- dissociation of adsorbed CH₃O into adsorbed HCHO and H on the Si/Ti-terminated Ti₅Si₃(0001) surface: RPBE//rev-vdW-DF2 (remark: not checked against measurements; the program warned about an electronic state) reaction energy (each species adsorbed separately) -0.51 eV
- rutile SnO₂(110) hydroxylated to 4.7 terminal OH and 4.7 bridging OH per nm², C atom (in C2H3O2; bonded to 3 H and C) of the adsorbed product of the step OH* + AcOH → OAc* + H2O, adsorbate coverage of 0.78 per nm²: r²SCAN ΔSCF on r²SCAN+rVV10 geometries (remark: its lab check passed, but had no case like this; the product may have lower forms) core-level C 1s binding energy (from the vacuum level of the adsorbate-free surface, calibrated to one measured line) 290.26 eV
- H transfer to the surface (Si₃H₈* → SiH₃SiH₂SiH₂* + H*) on the Si-terminated Mo₃Si(110) slab with a preadsorbed Cl layer of 8.9 atoms nm⁻², surface cell area 1.35 nm²: rev-vdW-DF2 (remark: this method missed its lab check on clean surfaces' barriers; the surface itself rearranges; the layer rearranges into a higher form than its reference, and a lower one may exist; an adsorbed state may be short-lived; the barrier may be too high, as the path starts above the reactants' lowest state; the saddle has no imaginary mode on a rigid slab; the barrier may be too low, as DFT didn't follow the whole path) reverse activation barrier from the separately adsorbed products 1.31 eV
- aqueous-phase ligand exchange between [MoO(OH)₃(H₂O)] and C₂H₅NO₂ yielding [MoO(C₂H₄NO₂)(OH)₂(H₂O)] + H₂O, ligand, in any protonation state: glycinate: r²SCAN-D4/SMD//B3LYP-D4 with no outer waters (remark: not checked against measurements, and ωB97M-V/SMD's mean absolute error on binding constants is 9.3 log units) log10 of the equilibrium constant at 25 °C 2.6
- hydroxylated β-Ga₂O₃(010) at a terminal OH coverage of 5.8 nm⁻² and a bridging OH coverage of 5.8 nm⁻², Ti atom (in Cl3Ti; bonded to 3 Cl, and to 3 O of the surface) of the adsorbed product of the step O-H* + TiCl4 → O-TiCl3* + HCl, adsorbate coverage of 0.73 per nm²: r²SCAN on r²SCAN+rVV10 geometries (remark: the product may have lower forms; less sure, as electrons probably drifted into a level that the hole pulls down) Bader charge of Ti (with the core hole, counting its charge) 1.93 e, adsorbate's gain of Bader electrons with the core hole (which overstates the charge transfer) 0.63
- a-InGaZnO₄, hydroxyl's H at interstitial H (charge +1): LAK on r²SCAN geometries (remark: such values missed their lab check, which had only other elements; a learned potential made the glass; some sites aren't minima in HSE06; some sites include a lasting rearrangement of the glass) size of the quadrupole coupling C_Q of ²H (mean over the 12 sites where its O is bonded to 1 In and 2 Zn) 0.240 MHz
- (101)-oriented alpha-cristobalite SiO₂ with a silanol number of 4.9 OH/nm2 (all single silanols), reaction O-Ta(NtBu)(NMe2)2* + H2O → O-Ta(NtBu)(NMe2)(OH)* + HNMe2 (co-reactant's ligand exchange; following O-H* + Ta(NtBu)(NMe2)3 → O-Ta(NtBu)(NMe2)2* + HNMe2; the grafted Ta is bonded to one O of the surface), 1.63 nm² supercell: RPBE//r²SCAN+rVV10 (remark: not checked against measurements) adsorption energy before reaction (negative if bound) -0.24 eV, reaction energy (from the separated reactants to the separated products) -0.70 eV, reaction energy (from the separated reactants to the separated products, at the best site found) -0.66 eV, reaction energy (from the separated reactants to the adsorbed products, before desorption) -0.30 eV, desorption energy of the gaseous product -0.40 eV
- Mg at the Σ3 (111)[1-10] symmetric tilt grain boundary (coherent twin) in fcc Cu, 1.51 solute atoms per nm²: r2SCAN (remark: this method missed its lab check; the solute's site lies off the boundary plane) segregation energy from its most stable site in bulk Cu (negative if bound) (most stable site) 0.00 eV
- α-AlF3(01-12) at its fivefold site, ligand transfer F* + NbCl5 → Cl* + NbFCl4, which hands Cl to a top Al atom (originally bonded to 5 F), 1.92 nm² cell: RPBE//r²SCAN+rVV10 (remark: not checked against measurements; the ligand ends on another atom) reaction energy (from the separated reactants to the separated products) 0.16 eV
- monoclinic HfO₂, Niᵢ defect, spin magnetic moments of 1 and 0 μB in charge states +3 and +2, respectively: HISS (remark: the host also self-traps holes; such values missed their lab check) vertical photoionization energy (hole release from charge +3) 1.77 eV
- HfZrO4 [Pc], Al on Hf's site next to interstitial H, polar orthorhombic phase, Hf and Zr in alternate (001) planes, charge +1, spin 1/2, about C1 symmetry, nucleus: Hf with 7 O at 2.08 to 2.22 Å, 2.13 Å from the atom with the most spin: PBEsol on HSE06 geometries (remark: a lower, rearranged state exists) net spin on the atom (in its Voronoi cell) -0.012 electrons
- elementary step SiH(CH₃)₃(ad) → Si(CH₃)₃(ad) + H(ad) on acac-modified Mo(110) (ligand density 2.3 nm⁻²), 1.75 nm² cell, acac: acetylacetonate: rev-vdW-DF2 (remark: the layer has a lower arrangement that the search missed) Si-H distance in the transition state (breaking bond) 1.85 Å, magnitude of the transition state's imaginary frequency (rigid slab) 478 cm-1, net Bader charge on the adsorbate in the transition state -0.26 e, zero-point correction to the forward barrier -0.04 eV
- W deposition on an W(110) substrate by thermal ALD with sequential exposures to W(C₆H₆)₂ and then HCHO, doses: 10 Pa for 2 s then 100 Pa for 10 s, with 5 s purges: a mean-field microkinetic model on r²SCAN+rVV10//rev-vdW-DF2 (worse than guessing on published processes) (remark: this model missed its lab check; the model has no sink for the precursor's carbon, so any that stays limits growth; saturation is unsure, as dense layers rebuild the surface; no growth of W, with solid W17O47 favoured; that may be false, as this functional puts deposition too far uphill) net W growth per cycle (100 °C) 0.00 atoms/nm²
- BN [P6₃/mmc, #194], hexagonal layered structure, (10-10) plane sheared in [-12-10], with the other stresses fully relaxed: r²SCAN+rVV10 (remark: past the first instability in r2SCAN+rVV10) shortest B-N distance (among the unstrained crystal's neighbours, at the highest stress) 1.34 Å, longest B-N distance (among the unstrained crystal's neighbours, at the highest stress) 1.66 Å
- reaction Ru(cyclo[CH2CHCHCHCHCH])(PhEt)* → Ru(PhEt)* + cyclo[CH2CHCHCHCHCH]* on Ru(10-11), PhEt: ethylbenzene: r²SCAN+rVV10//rev-vdW-DF2 (remark: the same calculation in rev-vdW-DF2 missed its lab check; an adsorbate's ring lies on the surface, and has nearly left its metal; the saddle is mainly another motion than the bond's breaking) activation barrier from the adsorbed reactant 0.25 eV
- 4H-SiC, (V_Si–Sc_Si) defect complex, hk configuration on the Si sublattice, M = 2 μB (q = -1) and 3 μB (q = -2), metastable geometry in the -1 charge state: HSE06 (remark: the same atoms are lower as another defect; may be a broken-symmetry spin state; the spin is unsure; the pair isn't bound at some charges) transition level above valence band (-1/-2) 1.67 eV, transition level below conduction band (-1/-2) 1.47 eV